Simulation summary

formula & space group & theory & ⟨d⟩ from the Ca site to its 5 NNs [Å] \\
\hline
Ca$_{2}$Mn$_{3}$O$_{8}$ & C2/m & DFT-PBEsol & 2.301 \\